DFT results

Cu3GaS4 (P-43m) was studied in DFT (r2SCAN), where its least plasma energy over polarisations equals 3.64 eV, its ratio of the second-greatest to the greatest of the three principal plasma energies equals 1, its share of sunlight that a flat surface absorbs equals 50 %, its transmittance of daylight through a film 200 nm thick equals 22 %, its plasmonic quality −ε1/ε2 at 555 nm equals 0.00 and its reflectance at 555 nm equals 4 %.